At the TASK level, interstitial H near the interface of amorphous Al2O3 on SnO(001) (0.2 Å into SnO from interface 1, bonded to 1 O in charge state +1 and to 1 Sn in charge state -1) (remark: one site in one model; the same calculation in HSE06 missed its lab check) shows an effective correlation energy U_eff at charge state 0 of -2.04 eV.
According to HISS, interstitial O near the Al2SiO5/GaN(0001) interface (1.3 Å into amorphous Al2SiO5 from interface 2 (N face, (000-1), of GaN against Al2SiO5), bonded to 2 Al + 1 Si at charge +2 and to 3 Al at charge -2) (remark: one site in one model; the defect moves or rebonds away from this site; its depth differs with its charge; the same calculation in HSE06 missed its lab check) has an effective correlation energy U_eff at charge state 0 of 2.89 eV.